Simulation summary

At the transition-state theory on optB88-vdW//r2SCAN+rVV10 level, an inhibitor layer of imidazole (bound by imidazole → imidazole*) on amorphous SiO2 with 4.1 OH per 100 Å² of surface (0.7 molecules per nm² in a 1.45 nm² surface cell) (remark: r2SCAN+rVV10 missed its lab check on layers' densities and losses; one patch of a glass that a learned potential made; the slab has a lower form; this layer may not form) shows a log10 of the rate coefficient for molecular desorption in s⁻¹ at 150 °C of 0.9, a log10 of the rate coefficient for molecular desorption in s⁻¹ at 250 °C of 4.0, a log10 of the rate coefficient for molecular desorption in s⁻¹ at 350 °C of 6.0 and a log10 of the rate coefficient for molecular desorption in s⁻¹ at 450 °C of 7.5.
At the transition-state theory on ωB97M-V//r2SCAN+rVV10 level, tetrakis(dimethylamido)hafnium adsorbed on a full inhibitor layer of aniline (bound by aniline + OH* → C6H6N* + H2O; 4.2 per nm²) on amorphous HfO2 with 6.7 OH per nm² (1.19 nm² cell) (remark: not checked against measurements; one patch of a glass that a learned potential made; with estimated vibrations) shows a log10 of the rate coefficient for molecular desorption in s⁻¹ at 150 °C of 10.6 and a log10 of the rate coefficient for molecular desorption in s⁻¹ at 250 °C of 12.3.
According to transition-state theory on optB88-vdW//r2SCAN+rVV10, bis(tert-butylimido)bis(dimethylamido)molybdenum adsorbed on a full inhibitor layer of ethanol (bound by EtOH → C2H5O* + ½ H2; 6.7 per nm²), less one molecule per cell, on clean TiN(100) surface (cell footprint 1.78 nm²) (remark: not checked against measurements; with estimated vibrations) has a log10 of the rate coefficient for molecular desorption in s⁻¹ at 150 °C of 10.1 and a log10 of the rate coefficient for molecular desorption in s⁻¹ at 250 °C of 12.0.
According to transition-state theory on ωB97M-V//r2SCAN+rVV10, Mo(CO)6 adsorbed on a full inhibitor layer of 2,2,6,6-tetramethyl-3,5-heptanedione (enol) (bound by Hthd + OH* → C11H19O2* + H2O; 1.8 per nm²) on amorphous Al2O3 with 7.2 OH per 100 Å² of surface (cell footprint 1.11 nm²) (remark: not checked against measurements; one patch of a glass that a learned potential made; the slab has a lower form; with estimated vibrations) has a log10 of the rate coefficient for molecular desorption in s⁻¹ at 150 °C of 12.2 and a log10 of the rate coefficient for molecular desorption in s⁻¹ at 250 °C of 13.0.
At the transition-state theory on optB88-vdW//r2SCAN+rVV10 level, tetrakis(dimethylamido)hafnium adsorbed on a full inhibitor layer of trichloro(propyl)silane (bound by Si(nPr)Cl3 + H* → SiC3H7Cl2* + HCl; 2.6 per nm²), less one molecule per cell, on a-Si3N4 with 4.3 NH2/nm² and 4.3 NH/nm² (cell footprint 1.16 nm²) (remark: not checked against measurements; a better pose may have been missed; one patch of a glass that a learned potential made; the slab has a lower form; with estimated vibrations) shows a log10 of the rate coefficient for molecular desorption in s⁻¹ at 150 °C of 10.1, a log10 of the rate coefficient for molecular desorption in s⁻¹ at 250 °C of 11.8 and a log10 of the rate coefficient for molecular desorption in s⁻¹ at 350 °C of 13.0.
At the transition-state theory on r2SCAN+rVV10 level, methoxo(methyl)bis(methylcyclopentadienyl)hafnium adsorbed on a full inhibitor layer of acetylacetone (enol) (bound by Hacac → C5H7O2* + ½ H2; 2.7 per nm²) on bare Cu(111) (1.48 nm² cell) (remark: not checked against measurements; the inhibitors move aside, over an unknown barrier; with estimated vibrations) shows a log10 of the rate coefficient for molecular desorption in s⁻¹ at 150 °C of 12.0.
At the transition-state theory on optB88-vdW//r2SCAN+rVV10 level, tricarbonyl(trimethylenemethane)ruthenium adsorbed on a full inhibitor layer of (dimethylamino)trimethylsilane (bound by SiMe3(NMe2) + H* → SiC3H9* + C2H7N; 3.9 per nm²) on amorphous Ta2O5 with 4.7 OH per 100 Å² of surface (cell footprint 1.27 nm²) (remark: not checked against measurements; one patch of a glass that a learned potential made; the slab has a lower form; with estimated vibrations) shows a log10 of the rate coefficient for molecular desorption in s⁻¹ at 150 °C of 10.2, a log10 of the rate coefficient for molecular desorption in s⁻¹ at 250 °C of 11.6 and a log10 of the rate coefficient for molecular desorption in s⁻¹ at 350 °C of 12.6.
At the transition-state theory on r2SCAN+rVV10 level, tetrakis(tert-butoxo)hafnium adsorbed on a full inhibitor layer of butylphosphonic acid (bound by BuPO3H2 → PC4H10O3* + ½ H2; 5.4 per nm²), less one molecule per cell, on bare W(110) (1.48 nm² cell) (remark: not checked against measurements; the reference layer relaxed to a lower form; with estimated vibrations) shows a log10 of the rate coefficient for molecular desorption in s⁻¹ at 150 °C of 11.9.
At the transition-state theory on optB88-vdW//r2SCAN+rVV10 level, dicarbonyl(cyclopentadienyl)(ethyl)ruthenium adsorbed on a full inhibitor layer of acetic acid (bound by AcOH → C2H3O2* + ½ H2; 7.6 per nm²), less one molecule per cell, on bare Ru(0001) surface (cell footprint 1.57 nm²) (remark: not checked against measurements; with estimated vibrations) shows a log10 of the rate coefficient for molecular desorption in s⁻¹ at 150 °C of 11.7 and a log10 of the rate coefficient for molecular desorption in s⁻¹ at 250 °C of 12.9.
At the transition-state theory on r2SCAN+rVV10 level, tetrakis(dimethylamido)hafnium adsorbed on a full inhibitor layer of (dimethylamino)trimethylsilane (bound by SiMe3(NMe2) → SiC5H14N* + ½ H2; 2.0 per nm²) on bare Mo(110) surface (cell footprint 1.54 nm²) (remark: not checked against measurements; with estimated vibrations) shows a log10 of the rate coefficient for molecular desorption in s⁻¹ at 150 °C of 12.8.
At the transition-state theory on r2SCAN+rVV10 level, ethanol adsorbed on H-terminated Si(100)-(2×1), one H per surface dimer atom (cell footprint 1.18 nm²) (remark: not checked against measurements) shows a log10 of the rate coefficient for molecular desorption in s⁻¹ at 150 °C of 12.8.
At the transition-state theory on ωB97M-V//r2SCAN+rVV10 level, (dimethylamino)trimethylsilane adsorbed on fully H-covered 4H-SiC(0001) with one adatom on each top Si site (cell footprint 0.98 nm²) (remark: not checked against measurements; on the hexagonally stacked one of this polytype's two terraces) shows a log10 of the rate coefficient for molecular desorption in s⁻¹ at 150 °C of 11.5 and a log10 of the rate coefficient for molecular desorption in s⁻¹ at 250 °C of 12.5.
According to transition-state theory on rev-vdW-DF2//r2SCAN+rVV10, tricarbonyl(trimethylenemethane)ruthenium adsorbed on a full inhibitor layer of (dimethylamino)trimethylsilane (bound by SiMe3(NMe2) → SiC3H9* + C2H6N*; 1.3 per nm²) on pristine C54-TiSi2(001) (cell footprint 1.57 nm²) (remark: not checked against measurements; the slab has a lower form; with estimated vibrations) has a log10 of the rate coefficient for molecular desorption in s⁻¹ at 150 °C of 12.9.
According to transition-state theory on optB88-vdW//r2SCAN+rVV10, methylsilane adsorbed on Si0.5Ge0.5(100)-(2×1) slab with one H adsorbed on each atom of the surface dimers (cell footprint 1.22 nm²) (remark: not checked against measurements; one random arrangement of the alloy) has a log10 of the rate coefficient for molecular desorption in s⁻¹ at 150 °C of 12.2, a log10 of the rate coefficient for molecular desorption in s⁻¹ at 250 °C of 12.7 and a log10 of the rate coefficient for molecular desorption in s⁻¹ at 350 °C of 13.0.